Simulation summary

At the optPBE-vdW level, AlIn₅P₄Sb₂ (Cm, No. 8) (ε_[010] = +1%, uniaxial) shows a strain energy per atom of 0.622 meV atom⁻¹ and a stress along the uniaxial loading direction (positive for tension) of 0.694 GPa.

According to r²SCAN, CoFe₄Mn₄ (I4/mmm, No. 139) has a mean atomic volume of 10.1 Å³/atom.